Simulation summary

orthorhombic SRO / Meep, on r2SCAN / wire-grid extinction ratio (ER) at λ = 365 nm 16.5 dB / pass-axis transmittance of the wire grid at 365 nm 67 %